Simulation summary

At the r²SCAN+rVV10 level, ScAlSe3 in R3m shows an average volume per atom of 24 Å3/atom. According to HSE06, KRhTe₂ in R-3m, No. 166 has a calculated Eg of 1.0 eV. According to r²SCAN, the (100) surface of Ni3Cu in Pm-3m has a specific surface energy of 2.3 J/m^2. At the r²SCAN level, Nb₅B₄N₂ in Immm, No. 71 shows a shear modulus G of 203 GPa and a Young's modulus of 498 GPa. According to r²SCAN, Li₅SbO₅ in C2/m, No. 12 has an electron density-of-states effective mass of 0.52 m_e, a m*_DOS,h of 4.70 m_e, a minimum CB to CB+1 separation ΔE_min around the CBM of 2.10 eV, a lightest principal electron mass of 0.46 m_e, a m*e along the heaviest axis of 0.63 m_e and a magnitude of the exchange splitting of the conduction band edge of 0.00 eV. At the r²SCAN level, RbBa₃O₂ in P2₁/m, No. 11 shows a B0 of 6 GPa. At the r²SCAN level, the (010) surface of BeSi4O9 in Cccm shows a VBM depth below vacuum of 8.1 eV. At the r²SCAN+U level, Cu₂Ti₂SnO₈ in C2/m, No. 12 shows a B0 of 113 GPa.